Simulation summary

| crystal | space group | system | functional | result |
|---|---|---|---|---|
| Mg2Ni3Sc3 | P6_3/mcm | substitutional Co on the Ni site (Co_Ni), site fraction 1/12 | HSE12s | density of states within about 0.4 eV of the Fermi energy 0.621 states/eV per atom |
| Pt2S3Se | - | substitutional Cl on the S site (Cl_S) (site 3 of 3) in a sheet, site fraction 1/18 | r²SCAN | lattice parameter along the a axis 3.582 Å; unit-cell parameter b 6.202 Å; thickness between the outermost atoms 2.834 Å; ⟨d_NN⟩ (dopant site, 3-fold coordination) 2.570 Å; relative change in area per atom 0.237 % |